First-principles data

With r2SCAN+U+rVV10, we obtain for TlCrVCl6 in P-31c a size of the spin moment per chromium atom with spin-orbit interaction included of 2.82 Bohr magnetons, a size of the spin moment per vanadium atom with spin-orbit interaction included of 2.45 Bohr magnetons and a total spin magnetic moment with spin-orbit coupling of 6.00 μB per formula unit.

Calculations on copper diselenite (CuSe2O5) in C2/c with r2SCAN+rVV10 yield an elastic constant C11 of 70.4 GPa, an elastic constant C12 of 16.4 GPa, an elastic constant C13 of 10.5 GPa, an elastic constant C22 of 54.4 GPa, an elastic constant C23 of 29.2 GPa and an elastic constant C33 of 48.1 GPa.